- Cu self-diffusion along the coincidence interface of Cu(111) with Ta-terminated trigonal Ta2N(0001), matched at 13:9 surface cells, rotated by 13.9°, Ta2N strained by -1.2% and -1.2%: RPBE (remark: the same calculation in r2SCAN missed its lab check; an idealized interface) E_m(V_Cu) along [-101] 0.95 eV, E_m(V_Cu) along [1-21] 0.95 eV, copper self-interstitial migration barrier, [-101] direction 0.13 eV, copper self-interstitial migration barrier, [1-21] direction 0.13 eV
- amorphous indium-gallium oxide (2:1 In:Ga), H atom (neighbours Ga at 1.59 Å (which has 3 O), In at 2.16 Å (5 O); nearest O at 2.31 and 2.36 Å) at an O vacancy with one H 2.7 Å away (charge 0; as H on metal; the missing O was bonded to 2 In and 2 Ga; the metals nearest to the vacant site are In at 1.9 Å, Ga at 2.1 Å, In at 2.2 Å, Ga at 2.5 Å and Ga at 3.6 Å): LAK on r2SCAN geometries (remark: not checked against measurements; a learned potential made the glass; this form is never the stable one in HSE06) ¹H Fermi contact hyperfine coupling 73.1 MHz, ¹H HFCC (smallest-magnitude principal component) 70.0 MHz, second-strongest principal hyperfine coupling to the hydrogen-1 nucleus 71.2 MHz, principal value of A(¹H) with the largest magnitude 78.2 MHz
- C-type yttrium oxide, Bi substituting for Y (Bi_Y), Y site with O coordination number 6 and average bond distance 2.28 Å, supercell moment 0 μB for charge 0, 1 μB for charge -1: r2SCAN (remark: one charge is never the lowest (negative U); this method missed its lab check) (0/-) defect level above the top of the valence band 4.01 eV, (0/-) defect level below the bottom of the conduction band 0.66 eV
- bare m-HfO2(001) surface, W atom (bonded to 6 F, and to O of the surface) of intact adsorbed WF6, areal coverage of 0.95 per square nanometer: PBEsol ΔSCF on r2SCAN+rVV10 geometries (remark: its lab check passed, but had no case like this; the surface is metastable, as it has a lower form; its calibration, in a metal, may not carry over; at best metastable, as a reacted form is lower; a bond of the surface opens; less sure, as electrons probably drifted into a level that the hole pulls down; functionals disagree widely; less sure for a transition metal in a compound) W 4f7/2 binding energy (referenced to the vacuum level of the adsorbate-free surface, calibrated to one measured line) 42.71 eV
- monoclinic ZrO2 (P21/c), Nb on Zr's site next to a vacancy of O, charge 0, spin 1/2, on the O site with 4 Zr at a mean 2.21 Å, about C1 symmetry, nucleus: Zr with 6 O at 2.07 to 2.22 Å, 3.39 Å from the atom with the most spin: r2SCAN on HSE06 geometries (remark: not checked against measurements) quadrupole interaction constant eQV_zz/h for zirconium-91 -42.8 MHz
- bare RuAl(110) surface, recoil ejection of Ru from the surface, kick along the outward normal to the Ru atom, which has 4 Ru-Ru and 6 Ru-Al bonds to the surface and is outermost, 1.00 nm² cell at 0 K, one trajectory after a recoil of 7.863 eV: r2SCAN molecular dynamics Ru kinetic energy perpendicular to the surface at 14.7 fs 7.06 eV, Ru kinetic energy perpendicular to the surface at 27.36 fs 5.96 eV, Ru kinetic energy perpendicular to the surface at 44.26 fs 4.56 eV, Ru kinetic energy perpendicular to the surface at 63.91 fs 3.20 eV, Ru kinetic energy perpendicular to the surface at 83 fs 2.19 eV, Ru kinetic energy perpendicular to the surface at 114.17 fs 1.16 eV
- hydrogen interstitial defect in a-Ga-Sn-O, Ga/Sn = 1/1, mean across sites: DD-PBE0 (remark: a learned potential made the glass; not checked against measurements; in r2SCAN it would probably ionise first at some sites) lowest E_m for one H jump from metal to metal, charge -1 1.19 eV
- ZrSiO4 (zirconium silicate) (I41/amd), complex formed by Al substituting for Si and Y substituting for Zr (Al_Si–Y_Zr), charge -1, spin 1/2, about Cs symmetry, nucleus: Si with 4 O at 1.62 to 1.63 Å, 3.51 Å from the atom with the most spin, mean of 2 alike: DD-PBE0 on HSE06 geometries (remark: the isotropic part lacks core polarization) ²⁹Si isotropic hyperfine coupling constant 1.24 MHz, axial spin-dipolar term b of the ²⁹Si A-tensor (A∥ = a_iso + 2b) -0.33 MHz